Simulation summary

Formula; Symmetry; System; Functional; Remark; Principal ¹⁷O hyperfine value (smallest in size) [MHz]; Principal ¹⁷O hyperfine value (middle in size) [MHz]; Principal ¹⁷O hyperfine value (largest in size) [MHz]; Core-polarization part of the isotropic ¹⁷O hyperfine coupling [MHz]
m-hafnium oxide; -; (In_{Hf}–Ta_{Hf}) defect complex, charge -1, spin 1/2, about C1 symmetry, nucleus: O with 3 Hf at 2.12 to 2.27 Å and 1 Ta at 2.18 Å, 2.18 Å from the atom with the most spin; HSE06 hybrid DFT; -; 3.52; 5.05; -5.73; 1.21
m-zirconia; -; (F_{O}–Ge_{Zr}) defect complex, charge 0, spin 1/2, on the O site with 3 Zr at a mean 2.09 Å, about C1 symmetry, nucleus: O with 3 Zr at 2.11 to 2.19 Å, 2.43 Å from the atom with the most spin; HSE06 hybrid DFT; this charge is never the stable one; -25.5; -25.6; -48.6; 5.81
sapphire (alumina); -; point defect Au_{Al}, charge +1, spin 1/2, about C1 symmetry, nucleus: O with 3 Al at 1.91 to 2.08 Å and 1 Au at 2.01 Å, 2.01 Å from the atom with the most spin; HSE06 hybrid DFT; -; -8.75; -8.80; -29.7; 5.15
beta-gallium oxide; C2/m; point defect Fe_{Ga}, charge -1, spin 2, on the Ga site with 6 O at a mean 2.00 Å, about Cs symmetry, nucleus: O with 3 Ga at 1.84 to 2.04 Å and 1 Fe at 2.10 Å, 2.1 Å from the atom with the most spin, mean of 3 alike; HSE06 hybrid DFT; -; -7.34; -7.67; -12.8; 0.92